Calculated properties

- (0001)-oriented hexagonal InPt2Sn2 surface (P63mc): RPBE CH3 adsorption energy using the revised PBE functional of Hammer, Hansen and Nørskov 0.69 eV, DFT-RPBE adsorption energy E_ads of C 4.49 eV, C adsorption energy minus CH3 adsorption energy (RPBE) 3.81 eV
- trigonal I2Mn2Te (P-3m1): r2SCAN+rVV10 formation enthalpy -0.69 eV per atom
- Ga-doped Si (2×10¹³ cm⁻³) under +0.32% strain: effective-mass theory with HSE06 parameters and dopant level, in ionisation statistics T_freeze-out 56.0 K
- Sb in Cu at 800 °C and −0.8 GPa: VASP (PBE) (remark: positive pressure is hydrostatic tension) impurity–vacancy binding energy 0.522 eV, migration barrier for solute–vacancy exchange 0.445 eV, ΔV_rel(solute) 12.3 Å³, log base 10 of the solute diffusivity in square centimeters per second -8.795
- HfO2: polar orthorhombic HfO2 with 4 C and 1 N added, and 3 O removed, in charge state +1, structure 6e3ebc: DFT-r2SCAN energy relative to the starting structure -7.03 eV
- InP:Zn ([Zn] = 10^16.72 cm⁻³, growth temperature 800 °C, anion share 0.55): our DFT code (r2SCAN) (remark: an upper limit) log₁₀(compensating charge density/cm⁻³) 12
- YScPd2 (Fm-3m): DFT-r2SCAN formation enthalpy -0.87 eV per atom
- monoclinic Sr(OH)Br (strontium hydroxide bromide) (C2/m): DFT-r2SCAN formation enthalpy -2.20 eV per atom
- Rh3Ga5Ge2 (I-43m), (110) surface: learned potential, on a structure that it relaxed and DFT didn't ΔE_C* (MLFF energy and relaxation, not DFT-relaxed) 2.66 eV, CH3 adsorption energy E_ads by machine-learned force field (MLFF-optimised geometry, not re-optimised with DFT) 0.42 eV, MLIP-predicted ΔE_C* − ΔE_CH3* on a structure relaxed with the MLIP only 2.24 eV
- lithium–oxygen complex in 4 nm thick Ga21In15N36: HSE06 multiphonon and radiative capture coefficients in Shockley-Read-Hall statistics log₁₀ τ_SRH -7.69 s
- (1 0 1)-oriented orthorhombic LaMgSn surface (Pnma): RPBE RPBE molecular adsorption energy of N2 -1.40 eV
- (0 0 1)-oriented orthorhombic GeLaRh surface (Pnma): DFT-r2SCAN ionization potential 3.20 eV
- tetragonal FOPbTl (P4/nmm): r2SCAN+rVV10 calculated minimum direct band gap 2.89 eV
- trigonal AlB6Ga5O18 (P-3): DFT-r2SCAN D_calc 4.77 g cm⁻³, formation energy ΔE_cp relative to the most competing phases 1 meV per atom, atomisation energy per atom 5.98 eV per atom
- (1 1 1)-oriented orthorhombic LaPt surface (Cmcm): DFT-r2SCAN surface energy per unit area 0.89 J/m²
- ScNi (Pm-3m), (111) surface, no spin: DFT-r2SCAN work function φ 3.31 eV